Simulation summary

Crystal  Case  Method  Remark  Binding energy Eb of the hafnium 4f7/2 level with respect to the vacuum level of the surface without adsorbates (calibrated to one measured line) [eV]
hydroxylated m-HfO2(-111) slab with 2.3 singly coordinated and 2.3 bridge-bonded OH groups per nm² of surface  surface Hf atom (bonded to 6 O and H; 1.7 Å below the adsorbate-free surface's top heavy atom) beside intact adsorbed Hf(NEt2)4, surface coverage 0.57 nm⁻²  PBEsol ΔSCF on r2SCAN+rVV10 geometries  its lab check passed, but had no case like this; its calibration, in a metal, may not carry over; at best metastable, as a reacted form is lower; less sure, as electrons probably drifted into a level that the hole pulls down; less sure for a transition metal in a compound  20.99